Task: estimate the ωB97X-D3(BJ) result for gaseous RuO(N(CH3)2)F3.
Answer: dipole moment 5.26 D

Q: What does rev-vdW-DF2 on r2SCAN+rVV10 geometries give for the reaction Si-N + H2O → Si-OH + H-N of one molecule with one Si-N bond in hydrogenated amorphous SiCN with 39 atomic percent hydrogen (simulated as Si36N22C28H54) (single site chosen for a low-energy product: bond length 1.79 Å, Si under attack bound to 4 N, departing N bound to 3 Si with angles of 112° and 127° to that bond) (remark: barely checked against measurements; the glass is a bond-switching model; probably about 0.2 eV too low, to judge by coupled cluster on molecules)?
A: The transition-state energy (relative to the free gas and the empty glass) is 2.22 eV and the activation barrier (from the molecule's lowest state beside the bond) is 1.02 eV.